Calculated properties

Formula, System, Theory, Remark, Ni 2p3/2 BE shift from the substrate signal [eV]
"bare NiSi(010), in the setting Pnma, whose b is the shortest axis", "surface Ni atom (bonded to H and 5 Si, and to Si of the adsorbate; 0.2 Å above the adsorbate-free surface's top heavy atom) beside intact adsorbed SiH2(NEt2)2, coverage 0.44 per nm²", PBEsol ΔSCF on r2SCAN+rVV10 geometries, "its lab check passed, but had no case like this; the thin slab distorts; the surface is metastable, as it has a lower form", -0.47